compound  system  functional  remark  lower bound on the uptake rate on Cu(111) relative to that on Ta$_{2}$O$_{5}$ at 150 °C, as log10  lower bound on the uptake rate on Cu(111) relative to that on Ta$_{2}$O$_{5}$ at 250 °C, as log10  lower bound on the uptake rate on Cu(111) relative to that on Ta$_{2}$O$_{5}$ at 350 °C, as log10  upper estimate of log10 of the uptake rate on Cu(111) relative to Ta$_{2}$O$_{5}$ at 150 °C  upper estimate of log10 of the uptake rate on Cu(111) relative to Ta$_{2}$O$_{5}$ at 250 °C  upper estimate of log10 of the uptake rate on Cu(111) relative to Ta$_{2}$O$_{5}$ at 350 °C
Cu(111) (clean) vs. a-Ta$_{2}$O$_{5}$ (4.7 OH nm⁻²)  initial uptake of HfCl4 after the inhibitor pyridine (100 Pa; a full layer wherever it stays), precursor supplied at 10 Pa  transition-state theory on rev-vdW-DF2//r2SCAN+rVV10 (no better than guessing on published processes)  this method missed its lab check on sticking probabilities; first steps on ideal surfaces, not a film's selectivity; one patch of a glass that a learned potential made; the limits are for a further step that takes 1 s or no time; the slab has a lower form; this approach missed its lab check on selectivity; uptake on Cu(111) is rough; uptake on Ta2O5 may be too high  -8.8  -10.2  -11.1  0.0  0.0  -0.1